MACE-MPA-0 (machine-learned potential) gives rock salt LaP (No. 225) (remark: without LO-TO splitting) a highest zone-center phonon of 158 cm-1.